Calculated properties

| formula | symmetry | case | functional | remark | result |
|---|---|---|---|---|---|
| o-HfO$_{2}$ | Pca2$_{1}$ | Ti–F defect pair ($\mathrm{Ti_{Hf}}$–$\mathrm{F_{O}}$), charge -1, spin 1, on the O site with 3 Hf at a mean 2.10 Å, about C1 symmetry, nucleus: O with 3 Hf at 2.09 to 2.18 Å and 1 Ti at 2.23 Å, 2.23 Å from the atom with the most spin | DD-PBE0 on HSE06 geometries | the electron may be partly the host's own | a$_{iso}$(¹⁷O) 1.05 MHz; electron–nuclear dipolar coupling constant T for ¹⁷O (A∥ = A$_{iso}$ + 2T) 0.88 MHz; ¹⁷O quadrupole coupling constant -1.22 MHz; Voronoi spin population of the atom 0.037 electrons |
| ordered Hf$_{0.5}$Zr$_{0.5}$O$_{2}$ | Pc | Sc–C defect pair ($\mathrm{Sc_{Hf}}$–$\mathrm{C_{O}}$), polar orthorhombic phase, Hf and Zr in alternate (001) planes, charge +2, spin 1/2, on the O site with 1 Hf and 2 Zr at a mean 2.11 Å, about C1 symmetry, nucleus: O with 2 Zr at 2.12 to 2.26 Å, 1 Sc at 2.15 Å and 1 Hf at 2.20 Å, 2.68 Å from the atom with the most spin | r2SCAN on HSE06 geometries | in a test radical the isotropic part was over 25% off the all-electron value | a$_{iso}$(¹⁷O) -10.8 MHz; electron–nuclear dipolar coupling constant T for ¹⁷O (A∥ = A$_{iso}$ + 2T) -2.56 MHz |
| β-Ga$_{2}$O$_{3}$ | - | S–S defect pair ($\mathrm{S_{O}}$–$\mathrm{S_{O}}$), charge +1, spin 1/2, on the O site with 3 Ga at a mean 1.91 Å and the O site with 3 Ga at a mean 1.91 Å, about Ci symmetry, nucleus: O with 3 Ga at 1.84 to 1.93 Å, 3.15 Å from the atom with the most spin, mean of 2 alike | DD-PBE0 on HSE06 geometries | this charge is never the stable one | a$_{iso}$(¹⁷O) -22.6 MHz; electron–nuclear dipolar coupling constant T for ¹⁷O (A∥ = A$_{iso}$ + 2T) -4.30 MHz; ¹⁷O quadrupole coupling constant 6.85 MHz; Voronoi spin population of the atom 0.029 electrons |
| low quartz (SiO$_{2}$) | - | Zr–Ge defect pair ($\mathrm{Zr_{Si}}$–$\mathrm{Ge_{Si}}$), charge -1, spin 1/2, about C1 symmetry, nucleus: O with 1 Si at 1.59 Å and 1 Ge at 1.83 Å, 1.83 Å from the atom with the most spin | DD-PBE0 on HSE06 geometries | a lower, rearranged state exists | a$_{iso}$(¹⁷O) -145 MHz; electron–nuclear dipolar coupling constant T for ¹⁷O (A∥ = A$_{iso}$ + 2T) -20.0 MHz; ¹⁷O quadrupole coupling constant -4.68 MHz; Voronoi spin population of the atom 0.129 electrons |
| HfSiO4 | I41/amd | Co on Hf's site, charge 0, spin 5/2, about Cs symmetry, nucleus: O with 1 Si at 1.63 Å, 1 Co at 1.98 Å and 1 Hf at 2.23 Å, 1.98 Å from the atom with the most spin | DFT-HSE06 | - | a$_{iso}$(¹⁷O) -15.5 MHz; electron–nuclear dipolar coupling constant T for ¹⁷O (A∥ = A$_{iso}$ + 2T) -2.33 MHz; Voronoi spin population of the atom 0.107 electrons; site-projected net spin of s character (PAW sphere) 0.009 electrons; p-orbital spin population in the atom's PAW sphere 0.091 electrons |
| alpha-Al$_{2}$O$_{3}$ | - | Zr–Ca defect pair ($\mathrm{Zr_{Al}}$–$\mathrm{Ca_{Al}}$), charge +2, spin 1, about C1 symmetry, nucleus: O with 3 Al at 1.86 to 1.93 Å, 1 Ca at 2.14 Å and 1 O at 2.14 Å, 2.14 Å from the atom with the most spin | PBEsol on HSE06 geometries | - | a$_{iso}$(¹⁷O) -22.3 MHz; electron–nuclear dipolar coupling constant T for ¹⁷O (A∥ = A$_{iso}$ + 2T) -28.5 MHz; ¹⁷O quadrupole coupling constant -4.69 MHz; Voronoi spin population of the atom 0.354 electrons |
| monoclinic ZrO$_{2}$ | - | O–Nb defect pair ($\mathrm{O_{i}}$–$\mathrm{Nb_{Zr}}$), charge 0, spin 1/2, about C1 symmetry, nucleus: O with 1 O at 2.03 Å and 3 Zr at 2.10 to 2.21 Å, 2.03 Å from the atom with the most spin | DFT-HSE06 | this charge is never the stable one | a$_{iso}$(¹⁷O) -52.1 MHz; electron–nuclear dipolar coupling constant T for ¹⁷O (A∥ = A$_{iso}$ + 2T) -67.3 MHz; ¹⁷O quadrupole coupling constant -4.31 MHz; EFG asymmetry parameter η 0.32; Voronoi spin population of the atom 0.400 electrons; site-projected net spin of s character (PAW sphere) 0.009 electrons |
| 4H-SiC | P6$_{3}$mc | O–Si defect pair ($\mathrm{O_{i}}$–$\mathrm{Si_{C}}$), 4H polytype, charge -1, spin 1/2, on the hexagonal site of C, about Cs symmetry, nucleus: O with 4 Si at 1.82 to 1.90 Å, part of the defect, 1.82 Å from the atom with the most spin | DFT-HSE06 | this charge is never the stable one | a$_{iso}$(¹⁷O) -85.8 MHz; electron–nuclear dipolar coupling constant T for ¹⁷O (A∥ = A$_{iso}$ + 2T) -24.8 MHz; ¹⁷O quadrupole coupling constant -5.05 MHz; EFG asymmetry parameter η 0.18; Voronoi spin population of the atom 0.141 electrons; site-projected net spin of s character (PAW sphere) 0.010 electrons |
| rutile TiO$_{2}$ | P4$_{2}$/mnm | Ni at the Ti position, charge +2, spin 1, about Cs symmetry, nucleus: O with 3 Ti at 1.88 to 2.13 Å, 2.74 Å from the atom with the most spin | DFT-HSE06 | a lower, rearranged state exists; the ground state is unsure | a$_{iso}$(¹⁷O) -5.12 MHz; electron–nuclear dipolar coupling constant T for ¹⁷O (A∥ = A$_{iso}$ + 2T) 2.39 MHz; ¹⁷O quadrupole coupling constant -1.79 MHz; EFG asymmetry parameter η 0.86; Voronoi spin population of the atom 0.050 electrons; site-projected net spin of s character (PAW sphere) 0.002 electrons |
| ZnO | - | Re at the Zn position, charge +3, spin 1, about C3v symmetry, nucleus: O with 4 Zn at 1.90 to 2.00 Å, 4.36 Å from the atom with the most spin, mean of 6 alike | r2SCAN on HSE06 geometries | in a test radical the isotropic part was over 25% off the all-electron value | a$_{iso}$(¹⁷O) -1.48 MHz; electron–nuclear dipolar coupling constant T for ¹⁷O (A∥ = A$_{iso}$ + 2T) -0.40 MHz |
| bixbyite In$_{2}$O$_{3}$ | - | Cd at the In position, charge 0, spin 1/2, on the In site with 6 O at a mean 2.19 Å, about C2 symmetry, nucleus: O with 3 In at 2.15 to 2.20 Å and 1 Cd at 2.25 Å, 2.82 Å from the atom with the most spin, mean of 2 alike | DD-PBE0 on HSE06 geometries | - | a$_{iso}$(¹⁷O) -18.0 MHz; electron–nuclear dipolar coupling constant T for ¹⁷O (A∥ = A$_{iso}$ + 2T) -25.5 MHz; ¹⁷O quadrupole coupling constant -0.81 MHz; Voronoi spin population of the atom 0.156 electrons |
| InGaZnO4 | P2/m | W on Ga's site, Ga and Zn ordered in rows, charge +1, spin 1, about Cs symmetry, nucleus: O with 1 Ga at 1.92 Å, 1 W at 1.93 Å and 1 Zn at 2.04 Å, 1.93 Å from the atom with the most spin, mean of 2 alike | PBEsol on HSE06 geometries | - | a$_{iso}$(¹⁷O) -6.53 MHz; electron–nuclear dipolar coupling constant T for ¹⁷O (A∥ = A$_{iso}$ + 2T) -4.14 MHz; ¹⁷O quadrupole coupling constant 4.58 MHz; Voronoi spin population of the atom 0.072 electrons |